HgB4O7 (Pmn21), Ga substituting for Hg, 1 in 4 / DFT-r2SCAN (remark: doubtful: the result may have an error that comes from the set-up or the analysis) / ⟨d⟩ from the doped site to its 5 NNs 2.332 Å
orthorhombic As2S3 (Pnma), substitutional Ge impurity at the As site (5-fold site), x_Ge = 6.25% / r2SCAN+D3(BJ) / ⟨d⟩ from the doped site to its 5 NNs 2.481 Å
ZrInTe (P4/nmm), P substituting for Te, 1 in 8 / DFT-r2SCAN (remark: doubtful: the result may have an error that comes from the set-up or the analysis) / ⟨d⟩ from the doped site to its 5 NNs 2.825 Å